{"formula": "In₂Mg₂S₅", "sg": "P3̄m1, No. 164", "xc": "rev-vdW-DF2", "average volume per atom [Å^3/atom]": 22}